Hf5Ru4Co in P4/mmm by r²SCAN+rVV10 -> cell volume per atom 16 Å3/atom